First-principles data

evGW0 from r²SCAN gives portlandite (CaO2H2) an evGW0 direct band gap of 8.05 eV.